| Crystal | System | Theory | Remark | Result |
|---|---|---|---|---|
| M-phase (P21/c) ZrO2 (100) film with 6 layers of metal ions and vacuum on both sides | 1 O removed per 28 Å² of each surface, with 2 F added in place of each | HSE06 on r²SCAN+rVV10 geometries | not checked against measurements; the k-mesh can miss a band edge | ionisation energy (mean of both faces) 9.82 eV; electron affinity (mean of both faces) 4.43 eV; computed band gap (counting any surface states) 5.38 eV |
| freestanding Hf0.5Zr0.5O2 membrane with (001) faces and 3 cation layers, derived from the polar oIII polymorph (Pca2_1) | polar axis along c, alternating Hf and Zr planes, clean surfaces | HSE06 on r²SCAN+rVV10 geometries | not checked against measurements; it may have no barrier to the lower form; only metastable; the k-mesh can miss a band edge | ionisation energy (polarization's positive face) 5.40 eV; ionisation energy (polarization's negative face) 7.98 eV; electron affinity (polarization's positive face) 2.07 eV; electron affinity (polarization's negative face) 4.64 eV; computed band gap (counting any surface states) 3.34 eV |
| freestanding HfO2 membrane with (100) faces and 4 cation layers, derived from the polar oIII polymorph (Pca2_1) | polar axis along c, in-plane lattice parameters relaxed, areas refer to the as-cut cell, clean surfaces | one-shot HSE06 on r²SCAN+rVV10 orbitals and geometries | not checked against measurements; the film left that phase as it relaxed, and what it became depends on the search; the k-mesh can miss a band edge | ionisation energy (mean of both faces) 9.35 eV; electron affinity (mean of both faces) 3.27 eV; computed band gap (counting any surface states) 6.09 eV |